DFT (PBEsol) run on HfZr2GeO8 (I-4), +0.5% biaxial strain in the (001) plane finished: strain normal to the (001) plane = -0.333 %
DFT (PBE) run on Ruddlesden–Popper Sr4V3O10, +0.5% biaxial strain in the (001) plane finished: strain normal to the (001) plane = -0.492 %
DFT (PBE) run on Ba2ZrSi2O8 (P4bm, No. 100), +1.5% biaxial strain in the (001) plane finished: strain normal to the (001) plane = -1.660 %
DFT (PBEsol) run on Ba2TaSnO6 (P4/mmm, No. 123), +1.2% biaxial strain in the (001) plane finished: strain normal to the (001) plane = -0.737 %
DFT (PBE) run on MoCoNiSi6 (I4mm), -1.5% biaxial strain in the (001) plane finished: strain normal to the (001) plane = 1.825 %
DFT (PBE) run on SiZrO4 (I-4m2, No. 119), -1.2% biaxial strain in the (001) plane finished: strain normal to the (001) plane = 1.131 %
DFT (PBEsol) run on Cu2ZnGeSe4 (I-4), -2.25% biaxial strain in the (001) plane finished: strain normal to the (001) plane = 2.781 %
DFT (r2SCAN) run on LaBiAl2O6 (P4_2/mcm, No. 132), -3% biaxial strain in the (001) plane finished: strain normal to the (001) plane = 2.740 %
DFT (PBEsol) run on VTiTaC3 (I4mm), -1.6% biaxial strain in the (001) plane finished: strain normal to the (001) plane = 0.624 %
DFT (PBE) run on EuBi2O4Br (P4/mmm, No. 123), +1.2% biaxial strain in the (001) plane finished: strain normal to the (001) plane = -0.837 %
DFT (PBE) run on TaO2F (P4_2/mmc, No. 131), -1.5% biaxial strain in the (001) plane finished: strain normal to the (001) plane = 0.172 %
DFT (PBEsol) run on CrWVO6 (P-42_1m, No. 113), +2.4% biaxial strain in the (001) plane finished: strain normal to the (001) plane = -1.907 %
DFT (PBEsol) run on chalcopyrite CuInSe2 (I-42d, No. 122), +2% biaxial strain in the (001) plane finished: strain normal to the (001) plane = -2.692 %
rev-vdW-DF2 run on SnPb3O4 (I4mm, No. 107), -2.4% biaxial strain in the (001) plane finished: strain normal to the (001) plane = 3.522 %
DFT (PBEsol) run on chalcopyrite CuGaSe2, +1.6% biaxial strain in the (001) plane finished: strain normal to the (001) plane = -1.947 %
DFT (PBE) run on Hf3CrC2N2 (P4mm), -1% biaxial strain in the (001) plane finished: strain normal to the (001) plane = 0.391 %